DFT results

Crystal  Symmetry  Case  Functional  Remark  Result  experiment
V2Ir3Mg  P4/mmm, #123  -  LDA  -  electronic density of states near the Fermi level (within about 0.2 eV) 0.957 states/eV per atom  -
LaNiAl4Ge2  R-3m, #166  (0001)-plane biaxial strain: -1%  r²SCAN  -  electronic density of states near the Fermi level (within about 0.2 eV) 0.192 states/eV per atom; E_strain 2.436 meV/atom; average in-plane normal stress (+ tensile, − compressive) -2.069 GPa  -
MgIr2Sn2  P-3m1, #164  -  OFR2  -  electronic density of states near the Fermi level (within about 0.2 eV) 0.392 states/eV per atom  -
Sc2Ag2C  R-3m, #166  -  vdW-DF-cx  -  electronic density of states near the Fermi level (within about 0.2 eV) 0.463 states/eV per atom  -
ScRhPt2  P4/mmm  on the lattice of ScRhAu2  r²SCAN  -  electronic density of states near the Fermi level (within about 0.2 eV) 0.922 states/eV per atom; mean Fermi velocity ⟨v_F⟩ 3.995 10⁵ m/s; direction-averaged Drude plasma frequency 5.555 eV; ħω_p,ab 5.607 eV; unscreened plasma frequency along c 5.450 eV; product of resistivity and electron mean free path, averaged over directions 7.934 10⁻¹⁶ Ω m²  -
MgAl  Cmcm, #63  -  PBEsol  -  electronic density of states near the Fermi level (within about 0.2 eV) 0.425 states/eV per atom; direction-averaged Drude plasma frequency 8.650 eV; product of resistivity and electron mean free path, averaged over directions 8.223 10⁻¹⁶ Ω m²  -
RhCu3  Pmmm  -  LDA  -  electronic density of states near the Fermi level (within about 0.2 eV) 0.853 states/eV per atom; mean Fermi velocity ⟨v_F⟩ 3.416 10⁵ m/s  -
VTiSiC3  P3m1, #156  pressure: 1.5 GPa  r²SCAN+D3(BJ)-ATM  -  electronic density of states near the Fermi level (within about 0.2 eV) 0.394 states/eV per atom  -
TaPt2S3Se3  P3m1, #156  under uniaxial strain of -2.4% in the [1-100] direction  rMS-RPBEl  -  electronic density of states near the Fermi level (within about 0.2 eV) 0.223 states/eV per atom  -
ScCu4Zn  F-43m, #216  -  LDA+U  -  electronic density of states near the Fermi level (within about 0.2 eV) 0.501 states/eV per atom  -
Ti3VCN3  P4mm, #99  -  HSE06  -  electronic density of states near the Fermi level (within about 0.2 eV) 0.356 states/eV per atom  -
Rh2CuAl  Fm-3m  -  LAK  -  electronic density of states near the Fermi level (within about 0.2 eV) 0.823 states/eV per atom; mean Fermi velocity ⟨v_F⟩ 4.194 10⁵ m/s  -
TiPdNiGa  F-43m, #216  -  PBEsol  -  electronic density of states near the Fermi level (within about 0.2 eV) 0.825 states/eV per atom; mean Fermi velocity ⟨v_F⟩ 2.959 10⁵ m/s; G_VRH 29.60 GPa; E_VRH 84.17 GPa; second-order elastic constant C11 187.9 GPa; second-order elastic constant C12 175.8 GPa  -
GeSn4C  Cm, #8  pressure: 4.5 GPa  HSE06  -  electronic density of states near the Fermi level (within about 0.2 eV) 0.093 states/eV per atom  -
TaO  R-3m, #166  pressure: 8 GPa  HISS  -  electronic density of states near the Fermi level (within about 0.2 eV) 0.335 states/eV per atom; mean Fermi velocity ⟨v_F⟩ 9.956 10⁵ m/s  -
Sr2Cd4AlInSi2  C2  at 0.5 GPa  PBEsol  -  electronic density of states near the Fermi level (within about 0.2 eV) 0.227 states/eV per atom  -
Zr2PdCu2  I4/mmm, #139  -  BEEF-vdW  -  electronic density of states near the Fermi level (within about 0.2 eV) 0.970 states/eV per atom  -
NiCu2Sn2  P-6m2, #187  lattice fixed to that of PdCu2Sn2  HSE06  -  electronic density of states near the Fermi level (within about 0.2 eV) 0.245 states/eV per atom  -
MoAu8  I4/mmm  -  PBEsol  -  electronic density of states near the Fermi level (within about 0.2 eV) 0.762 states/eV per atom; spin polarization near E_F 5.76 %; G_VRH 20.95 GPa; E_VRH 60.42 GPa; second-order elastic constant C11 198.6 GPa; second-order elastic constant C12 152.2 GPa  -
MoIr4Al3  P4/mmm  -  r²SCAN  -  electronic density of states near the Fermi level (within about 0.2 eV) 0.665 states/eV per atom  -
MoCoP  P-62m  -  r²SCAN  -  electronic density of states near the Fermi level (within about 0.2 eV) 0.620 states/eV per atom  -
SrAu2Ga  R-3m, #166  -  HISS  -  electronic density of states near the Fermi level (within about 0.2 eV) 0.326 states/eV per atom; mean Fermi velocity ⟨v_F⟩ 10.25 10⁵ m/s; G_VRH 25.06 GPa; E_VRH 65.80 GPa; Poisson's ratio from the Hill-averaged bulk and shear moduli 0.313; isotropic aggregate V_P 3.111 km/s  -
BaAgGe  P4/nmm  -  r²SCAN+SOC  -  electronic density of states near the Fermi level (within about 0.2 eV) 0.679 states/eV per atom  -
CuAl7  Pmmm, #47  -  LDA  doubtful  electronic density of states near the Fermi level (within about 0.2 eV) 0.374 states/eV per atom  -
B2 MnPd  Pm-3m, #221  applied [110]–[001] shear of +5.4%  PBEsol+SOC  not the ground state  electronic density of states near the Fermi level (within about 0.2 eV) 0.582 states/eV per atom; maximum site-projected spin moment 3.914 μ_B; largest orbital moment magnitude on any atom 0.027 μ_B  unstrained MnPd (CuAuI type, P4/mmm): ordered moment = 4.4 μB (for Mn, 298 K, neutron diffraction)
TaNbAg3  Cmcm, #63  -  HSE12s  doubtful  electronic density of states near the Fermi level (within about 0.2 eV) 0.661 states/eV per atom  -
MnAl3  Pm-3m, #221  pressure: 12 GPa  HISS  -  electronic density of states near the Fermi level (within about 0.2 eV) 0.284 states/eV per atom; spin polarization near E_F 5.71 %; maximum site-projected spin moment 4.055 μ_B  -
Ti2TaC2  C2/c, #15  -  HSE06  -  electronic density of states near the Fermi level (within about 0.2 eV) 0.318 states/eV per atom  -
WNbCSn  P-6m2, #187  -  r²SCAN+SOC  -  electronic density of states near the Fermi level (within about 0.2 eV) 0.605 states/eV per atom  -
In4AlN2As3  R3m, #160  -  PBEsol  -  electronic density of states near the Fermi level (within about 0.2 eV) 0.138 states/eV per atom  -
ScRuCo2C  P4/mmm, #123  +2% biaxial strain in (001), no Poisson relaxation  PBEsol  -  electronic density of states near the Fermi level (within about 0.2 eV) 0.418 states/eV per atom; spin polarization near E_F -46.61 %; maximum site-projected spin moment 0.551 μ_B; E_strain 15.24 meV/atom; average in-plane normal stress (+ tensile, − compressive) 10.07 GPa  -
Zn4GaGe  Pmmm, #47  -  PBEsol  -  electronic density of states near the Fermi level (within about 0.2 eV) 0.307 states/eV per atom; direction-averaged Drude plasma frequency 9.789 eV; product of resistivity and electron mean free path, averaged over directions 7.136 10⁻¹⁶ Ω m²  -